DFT results

Crystal & System & Theory & Remark & Thermochemical threshold energy at 0 K [eV] \\
\hline
gas-phase dissociative electron attachment e⁻ + Si(SiMe3)Cl3 → SiCl3⁻ + SiMe3 & - & PBE0-D3(BJ)//ωB97X-D3(BJ) & not checked against measurements & 0.68 \\
gas-phase dissociative ionization e⁻ + Ru(allyl)I(CO)3 → Ru(allyl)(CO)3 + I⁺ + 2 e⁻ & - & r2SCAN-D4//ωB97X-D3(BJ) & not checked against measurements; includes a large, rough spin-orbit shift & 12.73 \\
dissociative electron attachment to gas-phase RuF2Cl yielding Cl⁻ and RuF2 & - & r2SCAN-D4//ωB97X-D3(BJ) & not checked against measurements & -0.81 \\
ionizing electron–molecule collision e + Rh(N2) → N2 + Rh⁺ + 2e in the gas phase & - & r2SCAN-D4//ωB97X-D3(BJ) & not checked against measurements; an atom's spin-orbit lowering may be too small & 8.73 \\
gas-phase dissociative ionization e⁻ + BuPO3H2 → CH2CH2P(O)(OH)2 + C2H5⁺ + 2 e⁻ & parent molecule: butylphosphonic acid & B2GP-PLYP-D3(BJ)//ωB97X-D3(BJ) & not checked against measurements & 11.73 \\
dissociative ionization of gaseous AlH(SH) to AlH⁺ + SH + 2e⁻ by electron impact & - & ωB97M-V//ωB97X-D3(BJ) & not checked against measurements & 10.69 \\
gas-phase EI fragmentation pathway CoCl(NH2) + e⁻ → Co(NH2) + Cl⁺ + 2e⁻ & - & PBE0-D3(BJ)//ωB97X-D3(BJ) & not checked against measurements & 17.52 \\
reaction BCl2(OH)(g) + e⁻ → BCl(OH)⁺(g) + Cl⁻(g) + e⁻ & - & PBE0-D3(BJ)//ωB97X-D3(BJ) & not checked against measurements & 8.70 \\
the gas-phase dissociative ionization e⁻ + ZnMe(NHMe) → Zn(NHMe) + CH3⁺ + 2 e⁻ & - & PBE0-D3(BJ)//ωB97X-D3(BJ) & not checked against measurements & 13.13 \\
reaction FeBr2(g) + e⁻ → FeBr⁺(g) + Br(g) + 2e⁻ & - & r2SCAN-D4//ωB97X-D3(BJ) & not checked against measurements & 11.98 \\
the gas-phase dissociative electron attachment e⁻ + W(NMe2) → W⁻ + NMe2 & - & B2GP-PLYP-D3(BJ)//ωB97X-D3(BJ) & not checked against measurements & 2.76 \\
gas-phase EI fragmentation ZnCl(OCH2CF3) + e⁻ → [OCH2CF3]⁺ (rearrangement ion) + ZnCl + 2e⁻ & - & r2SCAN-D4//ωB97X-D3(BJ) & not checked against measurements & 11.50 \\